Simulation summary

Boltzmann equation in the hybrid HSE06 run on LuAlO₃ (Pnma) finished: fractional contribution of the wave-like channel to κ_ph at room temperature (BTE, HSE06 force constants) = 4.93 %, κ_ph anisotropy ratio (max/min, 300 K, HSE06-BTE) = 1.13, smallest principal value of the HSE06 BTE lattice thermal conductivity tensor at room temperature = 9.78 W m-1 K-1, phonon ⟨Γ/ω⟩ at room temperature (HSE06, BTE) = 1.45 %, average lattice thermal conductivity at room temperature from the Boltzmann transport equation (HSE06) = 10.59 W m-1 K-1, average lattice thermal conductivity at room temperature for a grain size of 20 nm (HSE06) = 3.74 W m-1 K-1; vs lab value: thermal conductivity 11 W/(m K) (perovskite, single crystal, 298 K, undoped, approximate average of literature data)
r²SCAN+rVV10 run on YBeBi (Cmcm) finished: cell volume per atom = 24.4 Å³/atom
r²SCAN run on (001)-oriented Ag₂MgSiSeS₃ surface (Cm) finished: surface energy = 0.38 J/m2
r²SCAN run on Mg₄ZnSe₅ (P2₁) finished: magnetic moment = 0.00 μB/atom
r²SCAN, from the Fermi surface run on V2GaN (P63/mmc) finished: direction-averaged plasma frequency = 2.77 eV
r²SCAN run on La11V4O26 (P-1) finished: density = 5.43 g cm⁻³, energy above the lowest-energy combination of other phases = -6 meV atom⁻¹, cohesion energy = 6.77 eV per atom
r²SCAN+rVV10 run on HfCuGa (P63/mmc) finished: cell volume per atom = 15.8 Å³/atom
r²SCAN run on NbMoO₄ (Cmmm) finished: shear elastic modulus = 78 GPa, Young's modulus (Y) = 209 GPa
r²SCAN run on YPt2Al2 (I4/mmm) finished: density = 9.58 g cm⁻³, energy above the lowest-energy combination of other phases = 5 meV atom⁻¹, electronic density of states at the Fermi level N(E_F) = 0.50 per eV per atom
r²SCAN+rVV10 run on Sc₂MgO (R3̄m) finished: magnetic moment = 0.00 μB/atom
r²SCAN+rVV10 run on Mg₃N₂ (Ia3̄) finished: E_form = -0.96 eV per atom; vs lab value: formation enthalpy -461 kJ/mol (cubic)
r²SCAN run on BaY₂Se₄ (Pnma) finished: cell volume per atom = 29.1 Å³/atom
r²SCAN run on Mg5Au4Bi (P4/mmm) finished: bulk modulus B = 74 GPa
r²SCAN run on UHf4N6 (Cmcm) finished: E_form = -1.88 eV per atom
r²SCAN run on Fe₂Ge₃ (R3̄c) finished: E_form = 0.20 eV per atom
r²SCAN run on CaZn₂(PO₄)₂ (P1̄) finished: cell volume per atom = 12.7 Å³/atom
r²SCAN run on Cu₂CdGeSe₃S (Cm) finished: bulk modulus B = 67 GPa
Boltzmann equation in r²SCAN run on zinc-blende HgTe finished: ⟨Γ/ω⟩ (phonon BTE, r2SCAN, 300 K) = 8.30 %
r²SCAN run on MnCo₅ (P3̄m1) finished: density = 8.53 g cm⁻³, energy above the lowest-energy combination of other phases = 5 meV atom⁻¹, cohesion energy = 4.55 eV per atom, electronic density of states at the Fermi level N(E_F) = 0.87 per eV per atom
Boltzmann equation in r²SCAN+rVV10 run on MgGeAs2 (I-42d) finished: relative coherence contribution to the lattice thermal conductivity at room temperature (BTE, r2SCAN) = 1.02 %, κ_ph anisotropy ratio (max/min, 300 K, r2SCAN-BTE) = 1.11, smallest eigenvalue of the κ_L tensor at room temperature (r2SCAN-BTE) = 14.26 W m-1 K-1, ⟨Γ/ω⟩ (phonon BTE, r2SCAN, 300 K) = 0.64 %, mean phonon thermal conductivity κ_ph at room temperature calculated using r2SCAN with van der Waals corrections = 14.8 W m-1 K-1
r²SCAN run on BaCaGa4O8 (Imm2), temperature: 300, carriers: electrons, doping: 19 finished: AMSET-calculated n-type mobility at room temperature along the axis with the second-highest mobility = 37 cm² V⁻¹ s⁻¹, POP share of the total electron scattering rate at room temperature (pure crystal) = 96 %, intrinsic electron–polar-phonon scattering rate at room temperature = 124.7 per ps, electron mobility at n = 10¹⁹ cm⁻³ and 300 K (AMSET) = 63 cm² V⁻¹ s⁻¹, AMSET n-type conductivity at room temperature for n = 10¹⁹ cm⁻³ = 100 S/cm, (S²σ)_max along the best-performing axis (n-type, T = 300 K, AMSET) = 3.3 μW/(cm K²)
G0W0@r²SCAN (with r²SCAN's spin-orbit coupling added) run on SrCa₂(PO₄)₂ (R3̄m) finished: theoretical direct QP gap (G₀W₀+SOC) = 8.75 eV, theoretical energy of the minimum direct gap above E_g in G₀W₀ with SO coupling = 0.00 eV
r²SCAN run on ScGeO (P4/nmm) finished: cell volume per atom = 15.6 Å³/atom
G0W0 with spin-orbit coupling run on BiInTe (Pbam) finished: theoretical band gap = 0.35 eV
r²SCAN run on (110)-oriented Al₂SiTe surface (Pna2₁) finished: surface energy = 0.63 J/m2
a thermal average over PBEsol's bands (fitted to HSE06's, with spin-orbit coupling) run on tolovkite (IrSbS) (P213) finished: valence-band conductivity effective mass based on HSE06 bands = 0.462 m₀
r²SCAN run on Ba₃RuO₇ (P4/mbm) finished: E_form = -2.01 eV per atom
r²SCAN+U run on PdV2O6 (C2/c) finished: shear elastic modulus = 19 GPa, Young's modulus (Y) = 51 GPa
phonons at Γ and the response to a field (r²SCAN) run on chalcopyrite LiGaTe₂ (I4̄2d) finished: DC dielectric constant specified in the AMSET settings = 9.1, effective PO phonon energy ħω_PO = 27 meV
derived from AMSET without the carriers' screening of phonons (r²SCAN's bands fitted to HSE06's, with spin-orbit coupling), and from the phonons' Boltzmann equation (r²SCAN) run on orthorhombic AgInS₂ finished: peak p-type ZT at 600 K with the lattice thermal conductivity scaled from 300 K = 0.758
r²SCAN run on SrSb4O11 (P6322) finished: shear elastic modulus = 66 GPa, Young's modulus (Y) = 175 GPa
Boltzmann equation in r²SCAN run on Na2WO4 (Fd-3m) finished: relative coherence contribution to the lattice thermal conductivity at room temperature (r2SCAN) = 12.63 %, κ_ph anisotropy ratio (max/min, 300 K, r2SCAN-BTE) = 1.00, smallest eigenvalue of the κ_L tensor at room temperature (r2SCAN-BTE) = 2.43 W m-1 K-1, mean relative phonon linewidth at room temperature (r2SCAN) = 3.0 %, average κ_L at room temperature (BTE, r2SCAN) = 2.43 W m-1 K-1